Be-doped (10^18.95 cm⁻³) GaP alloyed with 35% GaAs and grown at 1000 °C with an anion share of 0.45 was studied in HSE (33% exact exchange) with charged-cell correction, where its acceptor level equals 0.0327 eV.
Within r²SCAN, 10^20.15 cm⁻³ Ga-doped germanium grown at a temperature of 600 °C (remark: an upper limit) is found to have a log10 of the compensating charge per cm³ of 12.
Within DFT (r2SCAN), TiRu2Si2 (#139) (remark: the magnetic order is undecided) is found to have a magnetic moment of 0.14 μB/atom.
Within mBJ, K2NaAlP2 (#72) is found to have a calculated excess of the least direct gap over the band gap in mBJ of 0.26 eV.
CsCdCl3 (#194) was studied in r²SCAN+rVV10, where its magnetic moment equals 0.00 μB/atom.
CsPdSb (#129) was studied in r²SCAN+rVV10, where its formation energy equals -0.49 eV/atom.
Within r²SCAN+U, KMnO4 (I-42m) is found to have a formation energy of -1.34 eV/atom. As measured, KMnO4 (Pnma) has a formation enthalpy of -837.2 kJ/mol (298.15 K).
Within DFT (r2SCAN), Pr3ZnPO4 (#166) (remark: 4f levels left out) is found to have a calculated least direct gap of 2.09 eV.
Ag9GaTe2S4 (P213) was studied in r²SCAN+rVV10, where its volume equals 20.9 Å³/atom.
Within DD-r²SCANH with spin-orbit coupling, Sr3(BO3)2 (#167) is found to have an excess of the least direct gap over the band gap by DD-r2SCANH of 0.03 eV.
Within DFT (r2SCAN), elpasolite Cs2NaYF6 is found to have a depth of the self-trapped hole's level of 4.59 eV and a hole self-trapping energy of 1.71 eV.
Within r²SCAN+rVV10, YFeRhSi2 (#119) is found to have a density of 6.54 g/cm³, an energy above competing phases of 36 meV/atom, a cohesive energy of 5.80 eV/atom and a states at Fermi level of 0.39 per eV per atom.
Within r²SCAN+U+rVV10, Cr3O2Cl2 (#12) is found to have a density of 3.92 g/cm³ and an energy above competing phases of 217 meV/atom.
Within DFT (r2SCAN), DyCo4B4 (P42/nmc) (remark: 4f moments left out; the magnetic order is undecided) is found to have a largest atomic moment of 0.64 μB, a magnetisation of 0.00 T, a size of the spin polarisation at Fermi level of 0.0 % and a lead of parallel spins over the best other order of -1 meV per magnetic atom.
NiPtO4 (#10) was studied in r²SCAN+rVV10, where its volume equals 10.6 Å³/atom.
Nd3CuAl5 (P2/m) (no spin) was studied in DFT (r2SCAN), where its density equals 5.16 g/cm³ and its states at Fermi level equals 0.487 per eV per atom.